Task: estimate the r2SCAN+rVV10 result for monoclinic Ni3Co2Pt (space group Pm, monoclinic) (remark: doubtful: it includes the strain energy of another functional's geometry).
Answer: mixing enthalpy with respect to P2/m NiPt and P2/m NiCo 12.06 meV per atom